First-principles data

| Crystal | Symmetry | System | Theory | Remark | Solute–vacancy binding energy (positive = attractive) [eV] |
|---|---|---|---|---|---|
| WC | P-6m2 | Cd migration by the vacancy mechanism, on W's site, paired with a vacancy of W | PBEsol on r²SCAN geometries | not checked against measurements | 1.01 |
| Ti3SiC2 | P63/mmc | Bi migration by the vacancy mechanism, on Si's site, paired with a vacancy of Si | optB86b-vdW on r²SCAN geometries | not checked against measurements | 0.13 |
| Ti2AlC | P63/mmc | Li migration by the vacancy mechanism, on Al's site, paired with a vacancy of Al | RPBE on r²SCAN geometries | not checked against measurements; a structure wasn't relaxed in its final electronic state | -0.01 |
| VN (vanadium nitride) | P-6m2 | vacancy-mediated migration of Ge, occupying the N lattice site, associated with a missing N atom | r2SCAN | not checked against measurements; a structure wasn't relaxed in its final electronic state | 0.58 |